Calculated properties

| formula | space group | case | method | remark | common logarithm of the vacancy content per matrix atom that puts half of the F in F–vacancy complexes at 100 °C | common logarithm of the vacancy content per matrix atom that puts half of the F in F–vacancy complexes at 400 °C | common logarithm of the vacancy content per matrix atom that puts half of the F in F–vacancy complexes at 800 °C |
|---|---|---|---|---|---|---|---|
| ruthenium dioxide | P42/mnm, #136 | F trapped at a vacancy of O | DFT (r2SCAN) | not checked against measurements; run without spin, though r2SCAN would give the crystal moments | -87.2 | -48.1 | -29.9 |
| tungsten carbide | P-6m2, #187 | F trapped at a vacancy of C | RPBE on rescaled r²SCAN geometries | not checked against measurements | -58.7 | -32.9 | -21.0 |